Computed values

Hg1 Se1 Sn4 Te4 (I4mm), [110]–[001] shear strain: +1.5%
functional: DFT-r2SCAN
mean nearest-neighbour distance: 2.995 Å
shortest Te–neighbor distance in the first coordination shell: 3.075 Å
longest center-to-vertex distance in the Te coordination polyhedron: 3.470 Å

ordered In0.75Al0.125Ga0.125As (Amm2), using the In6AlGaSb8 cell parameters
functional: DFT-r2SCAN
mean nearest-neighbour distance: 2.731 Å
avg. NN distance at the As site (4 neighbors): 2.797 Å

Ba3 Cr1 O9 Ta2 (P-3m1), uniaxially strained by +2% along [0001], zero transverse strain
functional: DFT-r2SCAN
mean nearest-neighbour distance: 2.184 Å
shortest Cr–neighbor distance in the first coordination shell: 2.056 Å
longest center-to-vertex distance in the Cr coordination polyhedron: 2.056 Å

tetragonal tungstia (P4/nmm)
functional: DFT-r2SCAN
remark: doubtful
mean nearest-neighbour distance: 1.829 Å
lattice constant c: 3.949 Å
minimum W–neighbor distance d_min: 1.757 Å
experiment: a = 5.25, c = 3.915 Å (α (tetragonal), phase stable 720 to 900 C)

Mo2 O8 Ta1 W1 (P2/m), [100]–[001] shear strain: +1.12%
functional: DFT-r2SCAN
mean nearest-neighbour distance: 1.981 Å
shortest Ta–neighbor distance in the first coordination shell: 2.009 Å
longest center-to-vertex distance in the Ta coordination polyhedron: 2.022 Å

L11 PtCu, +1.6% (10-10) biaxial strain, out-of-plane dimension fixed
functional: DFT-r2SCAN
mean nearest-neighbour distance: 2.676 Å
shortest Pt–neighbor distance in the first coordination shell: 2.676 Å
longest center-to-vertex distance in the Pt coordination polyhedron: 2.761 Å

ordered Hg0.5Mg0.5S0.75Te0.25 (P4mm), using the Hg2Cd2S3Te cell parameters
functional: DFT-r2SCAN
mean nearest-neighbour distance: 2.620 Å
avg. 1NN shell distance (Mg site): 2.723 Å

Co1 Ni4 W3 (P4/mmm), using the Fe3CoNi4 cell parameters
functional: DFT-PBEsol
mean nearest-neighbour distance: 2.407 Å
avg. NN distance at the W site (12 neighbors): 2.508 Å

NiPS3 (nickel hexathiohypodiphosphate) (C2/m), uniaxially strained by +3% along [100], zero transverse strain
functional: r2SCAN+rVV10
mean nearest-neighbour distance: 2.120 Å
shortest Ni–neighbor distance in the first coordination shell: 2.447 Å
longest center-to-vertex distance in the Ni coordination polyhedron: 2.488 Å

VFeAs2 (Pmc21), spins up-up-down-down
functional: DFT-PBEsol
mean nearest-neighbour distance: 2.370 Å

La2Pt5Si2 (P4/mmm), on the lattice of Y2Pt5Si2
functional: DFT-PBEsol
mean nearest-neighbour distance: 2.574 Å
avg. 1NN shell distance (La site): 3.047 Å

tetragonal bismuth(III) oxybromide, -4.5% (001) biaxial strain, out-of-plane dimension fixed
functional: HSE06+D3
mean nearest-neighbour distance: 2.546 Å
shortest O–neighbor distance in the first coordination shell: 2.271 Å
longest center-to-vertex distance in the O coordination polyhedron: 2.271 Å

ordered TaMo0.5W0.5SiC3 (Cm), +2.4% (001) biaxial strain, out-of-plane dimension fixed
functional: DFT-r2SCAN
mean nearest-neighbour distance: 2.007 Å
shortest Mo–neighbor distance in the first coordination shell: 2.063 Å
longest center-to-vertex distance in the Mo coordination polyhedron: 2.188 Å

Cr1 N4 Nb3 (R-3m), using the Hf3CrN4 cell parameters
functional: DFT-PBEsol
mean nearest-neighbour distance: 2.179 Å
avg. NN distance at the Nb site (6 neighbors): 2.218 Å

1T-hafnium(IV) telluride, [1-100]–[11-20] shear strain: +1.5%
functional: r2SCAN+D3(BJ)
mean nearest-neighbour distance: 2.871 Å
shortest Hf–neighbor distance in the first coordination shell: 2.871 Å
longest center-to-vertex distance in the Hf coordination polyhedron: 2.884 Å

Cl1 Co1 F1 (P21/m), ↑↓↑↓ spin order
functional: rev-vdW-DF2
mean nearest-neighbour distance: 2.122 Å

In1 Li1 O2 (P63/mmc), using the YLiO2 cell parameters
functional: DFT-HSE06
mean nearest-neighbour distance: 1.925 Å
avg. NN distance at the In site (6 neighbors): 2.263 Å

Al1 Ir6 Zn5 (Immm), uniaxially strained by +2% along [100], zero transverse strain
functional: DFT-r2SCAN
mean nearest-neighbour distance: 2.591 Å
shortest Ir–neighbor distance in the first coordination shell: 2.574 Å
longest center-to-vertex distance in the Ir coordination polyhedron: 2.642 Å

Pt6 Sn1 Ta1 (P4/mmm), using the TaPt6Ga cell parameters
functional: DFT-r2SCAN
mean nearest-neighbour distance: 2.745 Å
avg. NN distance at the Sn site (12 neighbors): 2.827 Å

1T-platinum disulphide (P-3m1), [1-100]–[0001] shear strain: +2.25%
functional: HSE06+D3
mean nearest-neighbour distance: 2.370 Å
shortest S–neighbor distance in the first coordination shell: 2.370 Å
longest center-to-vertex distance in the S coordination polyhedron: 2.372 Å

C2 Ca1 Cd1 O6 (R-3), using the CaMgC2O6 cell parameters
functional: DFT-r2SCAN
mean nearest-neighbour distance: 1.466 Å
avg. NN distance at the Cd site (6 neighbors): 2.216 Å

Cs2LiAlH6 (Fm-3m), on the lattice of Rb2LiAlH6
functional: DFT-HSE06
mean nearest-neighbour distance: 2.041 Å
avg. NN distance at the Cs site (12 neighbors): 2.861 Å

Sc2InS (R3m), +3.38% shear strain between [0001] and [1-100]
functional: DFT-r2SCAN
mean nearest-neighbour distance: 2.657 Å
shortest In–neighbor distance in the first coordination shell: 3.053 Å
longest center-to-vertex distance in the In coordination polyhedron: 3.180 Å

Co4 Pt1 Ti1 (F-43m), -1.5% (111) biaxial strain, out-of-plane dimension fixed
functional: DFT-PBEsol
mean nearest-neighbour distance: 2.422 Å
shortest Co–neighbor distance in the first coordination shell: 2.284 Å
longest center-to-vertex distance in the Co coordination polyhedron: 2.326 Å